Calculated properties

Within a collision-limit estimate on PBE0-D3(BJ), the gas-phase reaction WOF4(PH3) → WOF4 + PH3 (remark: not checked against measurements) is found to have a log10 of an upper bound on the high-pressure rate constant in s⁻¹ (200 °C) of 11.9 and a log10 of an upper bound on the high-pressure rate constant in s⁻¹ (300 °C) of 12.7.
the gas-phase reaction CuCp(NCMe) → CuCp + MeCN (NCMe: acetonitrile) was studied in a collision-limit estimate on CCSD(T)//PBE0-D3(BJ) (remark: not checked against measurements), where its log10 of an upper bound on the high-pressure rate constant in s⁻¹ (200 °C) equals -0.7, its log10 of an upper bound on the high-pressure rate constant in s⁻¹ (300 °C) equals 2.4 and its log10 of an upper bound on the high-pressure rate constant in s⁻¹ (400 °C) equals 4.6.
the gas-phase reaction TiEt(OMe)3 → Ti(OMe)3 + Et was studied in a collision-limit estimate on ωB97M(2)//PBE0-D3(BJ) (remark: not checked against measurements), where its log10 of an upper bound on the high-pressure rate constant in s⁻¹ (200 °C) equals -4.7, its log10 of an upper bound on the high-pressure rate constant in s⁻¹ (300 °C) equals -0.3 and its log10 of an upper bound on the high-pressure rate constant in s⁻¹ (400 °C) equals 2.7.
the gas-phase reaction SnPhCl3 → SnCl3 + Ph was studied in a collision-limit estimate on r2SCAN-D4//PBE0-D3(BJ) (remark: not checked against measurements), where its log10 of an upper bound on the high-pressure rate constant in s⁻¹ (400 °C) equals -2.7.
Within a collision-limit estimate on r2SCAN-D4//PBE0-D3(BJ), the gas-phase reaction GaCl2(NSi2H6) → GaCl2 + NSi2H6 (NSi2H6: disilylamido) (remark: not checked against measurements) is found to have a log10 of an upper bound on the high-pressure rate constant in s⁻¹ (400 °C) of -7.4.
the gas-phase reaction Ti(SiH3)(NMe2)3 → Ti(SiH3)(NMe2)2 + NMe2 was studied in a collision-limit estimate on CCSD(T)//PBE0-D3(BJ) (remark: not checked against measurements), where its log10 of an upper bound on the high-pressure rate constant in s⁻¹ (200 °C) equals -20.8.
the gas-phase reaction Ba(OMe)2 → Ba(OMe) + OMe was studied in a collision-limit estimate on CCSD(T)//PBE0-D3(BJ) (remark: not checked against measurements), where its log10 of an upper bound on the high-pressure rate constant in s⁻¹ (200 °C) equals -25.4, its log10 of an upper bound on the high-pressure rate constant in s⁻¹ (300 °C) equals -18.0 and its log10 of an upper bound on the high-pressure rate constant in s⁻¹ (400 °C) equals -12.8.
Within a collision-limit estimate on ωB97M-V//PBE0-D3(BJ), the gas-phase reaction [BMe2(OAc)]2 → 2 BMe2(OAc) (remark: not checked against measurements) is found to have a log10 of an upper bound on the high-pressure rate constant in s⁻¹ (200 °C) of 12.9.
the gas-phase reaction Hf(OMe)3(OiPr) → Hf(OMe)3 + OiPr was studied in a collision-limit estimate on PBE0-D3(BJ) (remark: not checked against measurements), where its log10 of an upper bound on the high-pressure rate constant in s⁻¹ (200 °C) equals -32.4, its log10 of an upper bound on the high-pressure rate constant in s⁻¹ (300 °C) equals -23.2 and its log10 of an upper bound on the high-pressure rate constant in s⁻¹ (400 °C) equals -16.7.
Within a collision-limit estimate on ωB97M-V//PBE0-D3(BJ), the gas-phase reaction TiMe(OMe)3 → Ti(OMe)3 + Me (remark: not checked against measurements) is found to have a log10 of an upper bound on the high-pressure rate constant in s⁻¹ (200 °C) of -6.6, a log10 of an upper bound on the high-pressure rate constant in s⁻¹ (300 °C) of -2.2 and a log10 of an upper bound on the high-pressure rate constant in s⁻¹ (400 °C) of 0.9.
the gas-phase reaction Al(SiH3)Cl2 → Al(SiH3)Cl + Cl was studied in a collision-limit estimate on r2SCAN-D4//PBE0-D3(BJ) (remark: not checked against measurements), where its log10 of an upper bound on the high-pressure rate constant in s⁻¹ (200 °C) equals -35.7, its log10 of an upper bound on the high-pressure rate constant in s⁻¹ (300 °C) equals -26.5 and its log10 of an upper bound on the high-pressure rate constant in s⁻¹ (400 °C) equals -20.0.
Within a collision-limit estimate on CCSD(T)//PBE0-D3(BJ), the gas-phase reaction Ga(allyl)Cl2 → GaCl2 + allyl (remark: not checked against measurements; the program warned about an electronic state) is found to have a log10 of an upper bound on the high-pressure rate constant in s⁻¹ (400 °C) of -1.2.
Within a collision-limit estimate on CCSD(T)//PBE0-D3(BJ), the gas-phase reaction [Sc(SiH3)3]2 → 2 Sc(SiH3)3 (remark: not checked against measurements) is found to have a log10 of an upper bound on the high-pressure rate constant in s⁻¹ (200 °C) of -18.3, a log10 of an upper bound on the high-pressure rate constant in s⁻¹ (300 °C) of -11.3 and a log10 of an upper bound on the high-pressure rate constant in s⁻¹ (400 °C) of -6.5.
the gas-phase reaction AlMe2(GeH3) → AlMe2 + GeH3 was studied in a collision-limit estimate on PBE0-D3(BJ) (remark: not checked against measurements), where its log10 of an upper bound on the high-pressure rate constant in s⁻¹ (200 °C) equals -13.7, its log10 of an upper bound on the high-pressure rate constant in s⁻¹ (300 °C) equals -8.3 and its log10 of an upper bound on the high-pressure rate constant in s⁻¹ (400 °C) equals -4.5.
the gas-phase reaction W(CO)5(PH3) → W(CO)4(PH3) + CO was studied in a collision-limit estimate on CCSD(T)//PBE0-D3(BJ) (remark: not checked against measurements), where its log10 of an upper bound on the high-pressure rate constant in s⁻¹ (200 °C) equals -1.9, its log10 of an upper bound on the high-pressure rate constant in s⁻¹ (300 °C) equals 1.6 and its log10 of an upper bound on the high-pressure rate constant in s⁻¹ (400 °C) equals 4.1.